Computed values

We ran r2SCAN meta-GGA on NaMgBO3 in C2/c and found that its specific heat at constant volume at 298 K is 0.957 kJ/(kg K).

We ran r2SCAN with spin–orbit coupling on negative charge carriers (e⁻) in Hf2 N2 O1 in I4/mmm and found that its thermopower at 300 K for a doping level of 1e+18 cm⁻³ is -495 uV/K, its thermopower at 300 K for a doping level of 1e+19 cm⁻³ is -299 uV/K, its thermopower at 300 K for a doping level of 1e+20 cm⁻³ is -113 uV/K and its thermopower at 300 K for a doping level of 1e+21 cm⁻³ is -14 uV/K.

When D022 NbGa3 is calculated with r2SCAN meta-GGA, the ωp is 2.1 eV, the root mean square electron velocity on the Fermi surface is 0.41 ×10⁶ m/s, the ω_log is 19 meV, the Allen–Dynes root-mean-square phonon frequency ω2 is 22 meV, the λ⟨ω²⟩ is 58 meV² and the phonon energy at which the cumulative electron-phonon coupling λ(ω) reaches half its total is 20 meV.

We ran r2SCAN+rVV10 on Ag1 Al1 Se4 Si1 in I-4 (temperature: 300 K) and found that its median MFP of heat-carrying phonons is 52 nm, its median heat-carrier speed is 1.8 km/s and its median heat-carrier lifetime is 26 ps.

When electrons in Ca4LaO(BO3)3 in Cm is calculated with r2SCAN with spin–orbit coupling, the maximum PF/τ at 300 K is 7.6 ×10¹⁰ W/(m K² s), the maximum PF/τ at 600 K is 14 ×10¹⁰ W/(m K² s) and the maximum PF/τ at 900 K is 17 ×10¹⁰ W/(m K² s).

When mobile holes (h⁺) in P2 S7 in P21/c is calculated with r2SCAN with spin–orbit coupling, the thermopower at 300 K for a doping level of 1e+18 cm⁻³ is 609 uV/K, the thermopower at 300 K for a doping level of 1e+19 cm⁻³ is 411 uV/K, the thermopower at 300 K for a doping level of 1e+20 cm⁻³ is 216 uV/K and the thermopower at 300 K for a doping level of 1e+21 cm⁻³ is 40 uV/K.

When mobile holes (h⁺) in Ba1 O7 Sr2 Ti2 in I4/mmm is calculated with r2SCAN with spin–orbit coupling, the thermopower at 900 K for a doping level of 1e+18 cm⁻³ is 847 uV/K, the thermopower at 900 K for a doping level of 1e+19 cm⁻³ is 649 uV/K, the thermopower at 900 K for a doping level of 1e+20 cm⁻³ is 452 uV/K and the thermopower at 900 K for a doping level of 1e+21 cm⁻³ is 263 uV/K.

When C1 F2 Sc1 Y1 in P3m1 is calculated with r2SCAN meta-GGA, the average on-site force constant of Y is 216 N/m, the average on-site force constant of Sc is 155 N/m, the average on-site force constant of C is 173 N/m and the average on-site force constant of F is 100 N/m.

When Cu2HgSnS4 in Pmn21 is calculated with r2SCAN meta-GGA, the mean vibrational wavenumber of the Cu sublattice is 112 cm^-1, the mean vibrational wavenumber of the Hg sublattice is 57 cm^-1, the mean vibrational wavenumber of the Sn sublattice is 139 cm^-1 and the mean vibrational wavenumber of the S sublattice is 252 cm^-1.

We ran r2SCAN meta-GGA on Au2 Ca1 O4 in I41/a (temperature: 300 K) and found that its median MFP of heat-carrying phonons is 71 nm, its median heat-carrier speed is 2.5 km/s and its median heat-carrier lifetime is 28 ps.

We ran r2SCAN meta-GGA on Cu2SiS3 in Cmc21 and found that its Cu RMS displacement per axis at 0 K is 0.052 angstrom, its Si RMS displacement per axis at 0 K is 0.048 angstrom and its S RMS displacement per axis at 0 K is 0.049 angstrom.

We ran r2SCAN meta-GGA on ordered W0.25Mo0.75 in Fm-3m and found that its phonon frequency ω of the mode with the highest Raman intensity is 230 cm^-1.

When BaC2O4·2H2O in P21/c is calculated with r2SCAN+rVV10 (remark: without LO-TO splitting), the ω_max(Γ) is 3466 cm^-1.

When Ba2 O13 Ti6 in C2/m is calculated with r2SCAN+U, the mean vibrational wavenumber of the Ba sublattice is 93 cm^-1, the mean vibrational wavenumber of the Ti sublattice is 307 cm^-1 and the mean vibrational wavenumber of the O sublattice is 414 cm^-1.

We ran r2SCAN+rVV10 on P2 S3 in Pmn21 (remark: without LO-TO splitting) and found that its ω_max(Γ) is 510 cm^-1.

We ran r2SCAN meta-GGA on Ba1 O6 Ta2 in P-31m and found that its total (electronic + ionic) dielectric constant is 15. When Ba1 O6 Ta2 (phase not stated) is measured, the static permittivity is 22 (film, sputtered).